{"compound": "Pb2AcKSe4", "space_group": "I4/mmm", "method": "r²SCAN", "formation energy [eV per atom]": -1.36}
{"compound": "CsK3H4O4", "space_group": "P1", "method": "RPA@r2SCAN", "remark": "doubtful: it includes the strain energy of another functional's geometry", "formation energy [eV per atom]": -1.42}
{"compound": "GaIn3P2Sb2", "space_group": "Cm", "method": "DFT-LDA", "formation energy [eV per atom]": -0.13}
{"compound": "AlAg3", "space_group": "R-3m", "method": "HSE", "formation energy [eV per atom]": -0.02}
{"compound": "Ga2LiKS4", "space_group": "I-4", "method": "GGA-PBEsol", "formation energy [eV per atom]": -0.98}
{"compound": "Zn3As2O8", "space_group": "P-1", "method": "r2SCAN+rVV10", "remark": "doubtful: it includes the strain energy of another functional's geometry", "formation energy [eV per atom]": -1.56}
{"compound": "Ba2Y2O5", "space_group": "C2/m", "method": "BEEF-vdW", "formation energy [eV per atom]": -3.19}
{"compound": "InRhIrTi", "space_group": "I-4m2", "method": "GGA-PBEsol", "formation energy [eV per atom]": -0.64}
{"compound": "Co3Ru3NbTa", "space_group": "P4mm", "method": "DFT-LDA", "formation energy [eV per atom]": -0.18}
{"compound": "BaSr2Bi2", "space_group": "P-3m1", "method": "LDA+SOC", "remark": "doubtful: it includes the strain energy of another functional's geometry", "formation energy [eV per atom]": -0.93}
{"compound": "TiRu2RhAl2", "space_group": "Cmmm", "method": "r²SCAN", "formation energy [eV per atom]": -0.93}
{"compound": "W2NbS4Te2", "space_group": "Cm", "method": "HSE06+D3(BJ)", "formation energy [eV per atom]": -0.80}
{"compound": "Bi3AuCo", "space_group": "P21/m", "method": "PET-OMat-S (machine-learned potential)", "formation energy [eV per atom]": 0.07}
{"compound": "TlGaCu2S4", "space_group": "I-42m", "method": "r2SCAN+D3(BJ)-ATM", "formation energy [eV per atom]": -0.56}
{"compound": "Cu2Mg2AsP", "space_group": "Imma", "method": "rVV10", "remark": "doubtful: it includes the strain energy of another functional's geometry", "formation energy [eV per atom]": -0.31}
{"compound": "GaNi4Sc", "space_group": "F-43m", "method": "SCAN", "formation energy [eV per atom]": -0.44}
{"compound": "Al3Ga2InP6", "space_group": "P3m1", "method": "GGA-PBEsol", "formation energy [eV per atom]": -0.44}
{"compound": "PbLi2I4", "space_group": "C2/m", "method": "AM05", "remark": "doubtful: it includes the strain energy of another functional's geometry", "formation energy [eV per atom]": -1.02}
{"compound": "AgTaZr", "space_group": "P4/nmm", "method": "HSE", "remark": "doubtful: it includes the strain energy of another functional's geometry", "formation energy [eV per atom]": -0.04}
{"compound": "SnAlIr4Sr4Si2", "space_group": "I4mm", "method": "GGA-PBEsol", "formation energy [eV per atom]": -0.62}
{"compound": "Mn4NiCo3", "space_group": "Im-3m", "method": "r2SCAN+rVV10", "formation energy [eV per atom]": -0.23}
{"compound": "Cu2GeSTe2", "space_group": "Imm2", "method": "WC", "formation energy [eV per atom]": -0.05}
{"compound": "CdCaSi", "space_group": "P63/mmc", "method": "r²SCAN", "formation energy [eV per atom]": -0.40}
{"compound": "Ag3Cu2La", "space_group": "P6/mmm", "method": "r²SCAN", "formation energy [eV per atom]": -0.10}